Simulation summary

| Crystal | Symmetry | Case | Method | Remark | Result |
|---|---|---|---|---|---|
| wurtzite BeO | P63mc | vacancy of Be next to interstitial H, charge -1, Cs symmetry, local vibrational mode: the 3rd highest of 3, a bend or wag of H across its bond to O | RPBE at r2SCAN's lattice | its lab check passed, but had no case like this; may lie within the host's longitudinal optical band | ν_harm 1087 cm^-1 |
| amorphous In-Ga-Zn-O (In:Ga:Zn = 1:3:6) | - | O atom (bonded to 1 In and 3 Zn at 1.92 to 2.13 Å), defect-free, melt-quenched sample 5 | DFT-r2SCAN | such values missed their lab check; a learned potential made the glass | ¹⁷O C_Q -1.84 MHz; asymmetry parameter η of the electric field gradient tensor 0.72 |